formula, space group, system, theory, remark, result
*SiBr2I → *SiBr2 + *I on Mo5Si3(110) (Si-terminated), -, -, RPBE//rev-vdW-DF2, further bonds break past the saddle, activation barrier from the adsorbed reactant 0.13 eV
diamond cubic Si, Fd-3m, "S on Si's site next to interstitial Ni, charge +2, C1 symmetry, atom: the defect's S, with 1 Ni and 4 Si as neighbours", DFT-r2SCAN, -, "on-site force constant (stiffest axis, with all other atoms held) 12.4 eV/Å²; on-site force constant (middle axis, with all other atoms held) 8.56 eV/Å²; on-site force constant (softest axis, with all other atoms held) 1.53 eV/Å²"
Sb2Te3 (diantimony tritelluride), "R-3m, no. 166", "cleavage fracture on (0001) planes, tetradymite structure, cut between atomic planes 2.98 Å apart, with Te outermost on both sides", optB88-vdW on rescaled r²SCAN+rVV10 geometries, not checked against measurements, "peak traction (in rigid separation, estimated at r2SCAN+rVV10's peak opening) 1.29 GPa"
β-Ga2O3, C2/m, "Ti on Ga's site, on the Ga site with 6 O neighbours at a mean 2.00 Å, net spin 0 μB at charge +1 and 1 μB at charge 0", HISS, such values missed their lab check, "relaxation energy (charge +1, from the geometry of charge 0) 1.17 eV; Huang Rhys factor (charge +1, from the geometry of charge 0) 19; effective phonon energy (charge +1, along the +1/0 configuration coordinate) 57 meV; relaxation energy (charge 0, from the geometry of charge +1) 1.21 eV; Huang Rhys factor (charge 0, from the geometry of charge +1) 21; effective phonon energy (charge 0, along the +1/0 configuration coordinate) 54 meV"
amorphous In-Ga-Zn-O (In:Ga:Zn = 10:1:1), -, "O atom (bonded to 4 In; 3.43 Å from the defect) at interstitial H (charge -1; as a hydroxyl; nearest metals Zn at 2.5 Å, In at 2.6 Å, In at 2.8 Å, In at 2.9 Å and In at 3.3 Å)", HSE06 on r²SCAN geometries, "such values missed their lab check; a learned potential made the glass; it may ionize in a larger cell; metals trap two of the electrons, and in HSE06 such forms are almost never as stable as charge +1", quadrupole coupling C_Q of ¹⁷O 2.08 MHz
"monoclinic Hf0.5Zr0.5O2, space group P21/c, with Ca on 6.25% and Ta on 12.5% of cation sites", -, "stress-free, one quasi-random Hf13Zr13Ta4Ca2O64 cell", r²SCAN+rVV10, not checked against measurements, shortest edge of the pseudocubic cell 5.107 Å; middle edge of the pseudocubic cell 5.203 Å; longest edge of the pseudocubic cell 5.268 Å
bare C54-TiSi2(001), -, "surface Si atom (bonded to Si and 4 Ti, and to W of the adsorbate; 0.1 Å below the adsorbate-free surface's top heavy atom) beside reacted WCl5 (split into Cl4W (on Si and Ti) and Cl (on Ti)), coverage 0.64 per nm²", PBEsol ΔSCF on r²SCAN+rVV10 geometries, "its lab check passed, but had no case like this; the thin slab distorts; the surface is metastable, as it has a lower form; other products may be lower", "core-level Si 2p3/2 binding energy (from the Fermi level, calibrated to one measured line) 99.44 eV; core-level Si 2p3/2 binding-energy shift (relative to the substrate's own line) 0.28 eV"
"initially bare α-MoO3(010), after adsorbing 7.0 HBr per nm²", -, 1.29 nm² cell, r²SCAN+rVV10, "a rebuilt layer, which a real surface needn't reach; the slab may be too thin", highest occupied level of the slab's upper half (relative to vacuum) -7.38 eV; lowest unoccupied level of the slab's upper half (relative to vacuum) -6.08 eV
α-cristobalite SiO2(101) surface with 4.9 single silanol groups per nm², -, "O atom (in C6H15O6Si; bonded to C and O) of the adsorbed product of the step O-Si(OEt)3* + O3 → O-Si(OEt)2(OCHMe-OOOH)* (earlier: Si(OEt)4 binds at O-H and loses OEt as EtOH), coverage 0.61 per nm²", r²SCAN+rVV10, the product may have lower forms, bond length O-C 1.41 Å; bond length O-O 1.47 Å; height above the adsorbate-free surface's top heavy atom 1.5 Å
H-decorated O vacancy near the interface of amorphous Al2O3 on amorphous SiO2, -, 2.6 Å into the amorphous Al2O3 from interface 1, DFT-HSE06, one site in one model; includes a wider rearrangement of the stack; an unsure charge correction; not checked against measurements, binding energy (positive if bound) relative to interstitial H 2.1 Å into the amorphous Al2O3 (Fermi level at the CBM of amorphous Al2O3) -0.35 eV
aqueous [Hf(C6H5O)(OH)3(H2O)2], -, "distorted octahedral, singlet, ligand bound by 1 phenolic O; ligand, in any protonation state: phenolate", ωB97M-V/SMD//B3LYP-D4 with no outer waters, -, intrinsic atomic orbital charge on Hf 1.69 e; intrinsic atomic orbital charge on the phenolate ligand -0.56 e; mean intrinsic atomic orbital charge per water ligand 0.17 e; mean intrinsic atomic orbital charge per hydroxide ligand -0.49 e; intrinsic atomic orbital charge on the most positive H 0.437 e
extra La atom in borosilicate glass with four B to 15 Si, -, "charge +1, mean over cells", PBEsol on r²SCAN geometries, not checked against measurements; the glass is a bond-switching model; a lower path may be missing; an electronic state is unsure, barrier to migrate 10 Å from its lowest site 2.36 eV
anatase (titanium(IV) oxide), -, "Y_Ti center, charge 0, spin 1/2, about C2v symmetry, nucleus: O with 3 Ti at 1.91 to 2.00 Å, 2.67 Å from the atom with the most spin, mean of 4 alike", DD-PBE0 on HSE06 geometries, "a lower, rearranged state exists", isotropic ¹⁷O hyperfine coupling a -9.05 MHz; axial ¹⁷O hyperfine coupling b (A∥ = a + 2b) -7.29 MHz; net spin on the atom (in its Voronoi cell) 0.042 electrons
"trisilylamine adsorbed on hydroxylated hexagonal La2O3(0001), with 10.0 OH per nm²", -, "coverage 0.83 per nm², intact", r²SCAN+rVV10, "one of several forms of this termination; the surface is metastable, as it has a lower form; a bond of the surface opens", deformation energy of the surface 1.34 eV; deformation energy of the adsorbate 2.63 eV; interaction energy of the deformed adsorbate and surface -5.25 eV; nonlocal dispersion term of the adsorption energy -0.50 eV
HCOOH* dissociation to CHOH* + O* on N(CH3)2/Mo(110) with 2.7 N(CH3)2 species/nm², -, 1.12 nm² cell, rev-vdW-DF2, "this method missed its lab check on clean surfaces' barriers; the barrier may be too high, as the path starts above the reactants' lowest state; any barrier to entering the layer is left out", energy of the transition state relative to the gas-phase reactant -1.23 eV
reaction cyclo[C(CH3)(CHC(CH3)(O))OSi]* → SiOC(CH3)(CHC(CH3)(O))* on Rh(100), -, -, r²SCAN+rVV10//rev-vdW-DF2, not checked against measurements, reaction energy (each species adsorbed separately) 0.58 eV
sphalerite (zinc monosulfide), -, "Sb_Zn center, with the pure elements as reservoirs", r²SCAN with HSE06 band edges, not checked against measurements, formation energy with Fermi level in mid gap 3.45 eV; most stable charge with Fermi level in mid gap 1 e
cleavage of SiCl4* into SiCl3* and Cl* on NiSi(111) with Ni/Si termination and 1.9 preadsorbed EtCp per nm², -, 1.54 nm² cell, RPBE//rev-vdW-DF2, -, energy of the transition state relative to the gas-phase reactant 1.24 eV
indium gallium zinc oxide InGaZnO4, P2/m, "substitutional Tc impurity at the Ga site, Ga and Zn ordered in rows, charge 0, spin 2, about Cs symmetry, nucleus: Ga with 5 O at 1.84 to 2.23 Å, 3.41 Å from the atom with the most spin, mean of 2 alike", DD-PBE0 on HSE06 geometries, -, quadrupole coupling eQVzz/h of ⁶⁹Ga 16.4 MHz; net spin on the atom (in its Voronoi cell) 0.012 electrons
ZnO (zinc monoxide), -, "(Li_Zn–Va_O) defect complex, charge 0, spin 1/2, about Cs symmetry, nucleus: Zn with 3 O at 1.93 to 1.94 Å, 3.27 Å from the atom with the most spin", DFT-HSE06, this charge is never the stable one, quadrupole coupling eQVzz/h of ⁶⁷Zn 41.8 MHz; field-gradient asymmetry η 0.01; net spin on the atom (in its Voronoi cell) 0.179 electrons; net s spin on the atom (in its PAW sphere) 0.021 electrons; net p spin on the atom (in its PAW sphere) 0.029 electrons; net d spin on the atom (in its PAW sphere) 0.007 electrons
"substrate-free Hf0.5Zr0.5O2 film with a thickness of 10 cation layers, cut parallel to the (111) plane of the polar Pca21 crystal", -, "polar axis c, Hf and Zr in alternate planes, bare", r²SCAN+rVV10, not checked against measurements, mean bond length of O bound to 2 cations (at the polarization's positive face) 2.05 Å; mean Bader charge of O bound to 2 cations (at the polarization's positive face) -1.31 e; mean bond length of O bound to 3 cations (at the polarization's positive face) 2.15 Å; mean Bader charge of O bound to 3 cations (at the polarization's positive face) -1.34 e; mean bond length of O bound to 4 cations (at the polarization's positive face) 2.18 Å; mean Bader charge of O bound to 4 cations (at the polarization's positive face) -1.35 e
a Si dangling bond (backed by three C) near the interface of Al2O3 on 4H-SiC(0001), -, "0.8 Å into the 4H-SiC from interface 1, the Si face, (0001), of 4H-SiC against Al2O3, total charge 0, reaction: Si• + NH3 → Si-NH2 + H", LC-ωPBE, one path at one site in one model; an end point may not be fully relaxed; the path dips below its start; not checked against measurements, reaction energy (final less initial state) -0.58 eV
bulk InAs (F-43m) in which Sn substitutes for 6.25% of the As (N_Sn = 1.1×10²¹ cm⁻³), -, "periodic array of neutral dopants, at the undoped r2SCAN+rVV10 lattice, no spin-orbit coupling", LAK on r²SCAN geometries, not checked against measurements, mean energy of the Sn p level in the valence band (above the valence band edge) -0.63 eV; bottom of the Sn p level in the valence band (above the valence band edge) -0.77 eV; top of the Sn p level in the valence band (above the valence band edge) -0.53 eV; filling of the Sn p level in the valence band 100 %; share on Sn of the Sn p level in the valence band 29 %
cubic Y2O3, Ia-3, "F on O's site, net spin 0 μB at charge +1 and 1 μB at charge 0", DFT-HSE06, from an extrapolated curve; such values missed their lab check, "relaxation energy (charge 0, from the geometry of charge +1) 1.29 eV; Huang Rhys factor (charge 0, from the geometry of charge +1) 35"